Calculated properties

Task: estimate the PBEsol result for tetragonal copper(I) aluminate in I-42d.
Answer: a 4.514 Å, c lattice constant 8.524 Å, density ρ 4.686 g/cm3, nearest-neighbor distance averaged over all atoms 1.853 Å, minimum first-shell coordination distance d_min of O 1.774 Å and longest center-to-vertex distance in the O coordination polyhedron 1.774 Å
Experimentally, CuAlO2 (rhombohedral, R-3m) has a density of 5.104 g/cm³ (X-ray).

Task: estimate the PBE result for tetragonal RuNiAl2 in P4/mmm ((001) plane strained biaxially by -1.6%).
Answer: a 2.954 Å, c lattice constant 5.800 Å, density ρ 7.013 g/cm3, nearest-neighbor distance averaged over all atoms 2.541 Å, minimum first-shell coordination distance d_min of Al 2.539 Å and longest center-to-vertex distance in the Al coordination polyhedron 2.954 Å